Simulation summary

Calculations on YRuBeB [Pna21] (temperature: 300) with DFT-r2SCAN yield a lattice thermal conductivity in its best direction at 300 K by the Boltzmann equation in r2SCAN of 20.48 W/(m K), a mean lattice thermal conductivity with one isotope of each element at 300 K by the Boltzmann equation in r2SCAN of 20.93 W/(m K), a share of the heat-carrying phonons' scattering that is by four-phonon collisions at 300 K by the Boltzmann equation in r2SCAN of 6.4 %, a free path beyond which half of the heat is carried at 300 K by the Boltzmann equation in r2SCAN of 78.3 nm, a lattice thermal conductivity along a at 300 K by the Boltzmann equation in r2SCAN of 20.48 W/(m K) and a lattice thermal conductivity along b at 300 K by the Boltzmann equation in r2SCAN of 17.64 W/(m K).